crystal, symmetry, functional, result
Hf₂ScZr₈, P1̄, DFT-r2SCAN, Hf quadrupolar coupling constant CQ (absolute value) 684 MHz; highest pure quadrupole resonance frequency of hafnium 143 MHz
BaF₆Mg, C2/m, DFT-r2SCAN, Mg quadrupolar coupling constant CQ (absolute value) 12.2 MHz; highest pure quadrupole resonance frequency of magnesium 3.64 MHz
Ca3ScZr2As6, C2/m, DFT-r2SCAN, Zr quadrupolar coupling constant CQ (absolute value) 5.64 MHz; highest pure quadrupole resonance frequency of zirconium 1.69 MHz
Al₂In₂Y₃, C2/m, DFT-r2SCAN, Al quadrupolar coupling constant CQ (absolute value) 5.78 MHz; highest pure quadrupole resonance frequency of aluminum 1.73 MHz
AlGa₂MnSe₆, C2/c, DFT-r2SCAN, Ga quadrupolar coupling constant CQ (absolute value) 10.4 MHz; highest pure quadrupole resonance frequency of gallium 5.92 MHz; EFG Vzz (Al) -1.36 ×10²¹ V/m²; aluminum electric field gradient (EFG) asymmetry parameter 0.06; Al quadrupolar coupling constant CQ (absolute value) 4.81 MHz; highest pure quadrupole resonance frequency of aluminum 1.44 MHz
ordered Ti₂Ga₂.₅Al₀.₅, P4/m, DFT-r2SCAN, Al quadrupolar coupling constant CQ (absolute value) 8.25 MHz; highest pure quadrupole resonance frequency of aluminum 2.47 MHz
Ge₂HfSc, Amm2, DFT-r2SCAN, Hf quadrupolar coupling constant CQ (absolute value) 118 MHz; highest pure quadrupole resonance frequency of hafnium 24.7 MHz
Cu₉Mg₂Sr, P6₃/mmc, DFT-r2SCAN, Mg quadrupolar coupling constant CQ (absolute value) 0.451 MHz; highest pure quadrupole resonance frequency of magnesium 0.135 MHz